| crystal | symmetry | case | theory | remark | result |
|---|---|---|---|---|---|
| Mo | Im-3m | cleavage through a sheet of Ag on Mo sites in the (100) plane, 2.52 Ag per nm² or 1 per 4 primitive cells of the plane, neutral cell, cut between atomic planes 1.58 Å apart | r2SCAN | r2SCAN probably overstates the clean faces' magnetism | maximum local magnetic moment at a rigid opening of 2.2 Å 0.97 μB; max. atomic magnetic moment (rigid cleavage, fully separated) 1.12 μB |
| Ti | P63/mmc | free-standing [0001] nanowire (d = 1.07 nm), 24 atoms per period | r2SCAN | magnetic here, unlike the bulk, perhaps spuriously; functionals differ widely on its moments | largest local magnetic moment on any atom 1.09 μB; minimum atomic magnetic moment m_min (negative when opposite to the largest moment) -1.08 μB; net magnetic moment per 24-atom cell (sum of atomic moments) 0.03 μB |
| NbAl3 | I4/mmm | brittle cleavage parallel to the (101) crystallographic plane, D022 structure, cut plane spacing 0.87 Å, both fracture faces Al-terminated | r2SCAN | r2SCAN probably overstates the clean faces' magnetism | maximum local magnetic moment at a rigid opening of 2.6 Å 0.62 μB; maximum local magnetic moment at a rigid opening of 3.6 Å 0.70 μB; max. atomic magnetic moment (rigid cleavage, fully separated) 0.69 μB |
| Ni | Fm-3m | suspended (110)-oriented film, 1.84 nm in thickness,, 15-atomic-layer-thick film | RPBE on rescaled PBEsol geometries | - | largest local magnetic moment on any atom 0.77 μB; minimum atomic magnetic moment m_min (negative when opposite to the largest moment) 0.63 μB; net magnetic moment per 15-atom cell (sum of atomic moments) 10.05 μB |